First-principles data

r2SCAN+rVV10 predicts that VTa5Se3 (Pmmn) (treated as non-magnetic) has a mass per unit volume of 11.93 g cm⁻³, an energy of cohesion of 6.60 eV/atom and a density of states at the Fermi level of 0.62 per eV per atom.
r2SCAN predicts that Cu3KS2 (P-3m1) has a total magnetic moment per atom of 0.00 μB per atom.
r2SCAN+U+V gives Cr2LiF6 (P1) (element: Cr) an average linear-response Hubbard U (r2SCAN) of 5.74 eV and a metal–ligand ⟨V⟩ (LR, r2SCAN) of 1.18 eV.
r2SCAN gives Cu2CsF7 (Pmc21) a cell volume per atom of 14.2 Å³ per atom.
HSE06 gives ScTmTeS2 (C2/m) (remark: 4f levels left out) a calculated energy gap of 1.99 eV.
a study of an altermagnet's splitting in HSE06 (with r2SCAN's k-mesh correction) predicts that dilithium cuprate (C2/c) (remark: from a coarse k-mesh) has an average altermagnetic spin splitting (HSE06) of 0.109 eV.
PBE gives ZrNb3B5 (Cmcm) a total magnetic moment per atom of 0.00 μB per atom.
PBEsol+U+V (U and V by linear response) gives CoCrO(PO4) (C2/c) (element: Co) a largest atomic magnetic moment from PBEsol+U+V of 2.62 Bohr magnetons.
r2SCAN+rVV10 gives Si2O3ClF (P3) a total magnetic moment per atom of 0.00 μB per atom.
r2SCAN+U gives nickel(II) molybdate (Cmcm) a mass per unit volume of 4.77 g cm⁻³ and an E_compound − E_competing phases of 10 meV atom⁻¹.
HSE06 gives TmCs3O3 (C2/m) (remark: 4f levels left out) a calculated energy gap of 3.72 eV.
r2SCAN gives CdAu2La2 (P4/mbm) a calculated energy gap of 0.00 eV.
PBE gives molybdenum(IV) sulfide (Pm) a mass per unit volume of 4.54 g cm⁻³, an E_compound − E_competing phases of 120 meV atom⁻¹, an energy of cohesion of 4.92 eV/atom and a density of states at the Fermi level of 0.07 per eV per atom. In experiments on MoS2 (hexagonal, molybdenite, P63/mmc), the density is 5.06 g/cm³ (288 K). In experiments on MoS2 (molybdenite-2H, P63/mmc), the cohesive energy is 1488.1 kJ/mol (298 K, enthalpy of atomisation from thermochemical data).
r2SCAN+rVV10 predicts that KInSn2S6 (C2/m) has a mass per unit volume of 3.99 g cm⁻³, an E_compound − E_competing phases of 23 meV atom⁻¹ and an energy of cohesion of 3.67 eV/atom. Measurements on KInSn2S6 (trigonal) find a density of 3.162 g/cm³ (100 K, calculated from X-ray cell).
HSE06 predicts that Ac2Te2ClF (P4/nmm) has a calculated Eg (direct) of 1.65 eV.
r2SCAN+rVV10 gives NaWO3 (Pm-3m) an E_form of -2.32 eV/atom.